DFT results

At the r2SCAN+rVV10 level, triclinic RePb2O4F3 [No. 1] shows a formation energy of -2.11 eV per atom.
At the r2SCANh level, orthorhombic BaFeO4 (barium ferrate) [No. 62] shows a formation energy of -1.80 eV per atom.
According to r2SCAN+U, triclinic TiCrAlScO6 [No. 1] has a formation energy of -3.17 eV per atom.
According to r2SCAN+rVV10, monoclinic Ru2LiNa3O6 [No. 12] has a formation energy of -1.62 eV per atom.
According to DFT (r2SCAN), orthorhombic Ni5Lu13 [No. 71] has a formation energy of -0.20 eV per atom.
Experiment gives SbSI (phase not stated) a formation enthalpy of -25.4 kcal/mol (vapour pressure measurement). At the r2SCAN+rVV10 level, paraelectric antimony sulfoiodide [No. 62] shows a formation energy of -0.38 eV per atom.
According to DFT (r2SCAN), tetragonal Cu5LiSi2 [No. 123] has a formation energy of -0.11 eV per atom.
According to r2SCAN+U, triclinic V5CrO10 [No. 2] has a formation energy of -2.50 eV per atom.
In the lab, H3AsO4 (phase not stated) shows a formation enthalpy of -906.3 kJ/mol (298 K). According to r2SCAN+rVV10, triclinic H3AsO4 [No. 1] (non-spin-polarized) has a formation energy of -1.14 eV per atom.
According to r2SCAN+U, orthorhombic Ni2BiLaO6 [No. 26] has a formation energy of -1.80 eV per atom.
At the DFT (r2SCAN) level, orthorhombic BiNb2Ti [No. 40] shows a formation energy of -0.08 eV per atom.
According to DFT (r2SCAN), monoclinic Ta3ScCs2O10 [No. 8] has a formation energy of -3.06 eV per atom.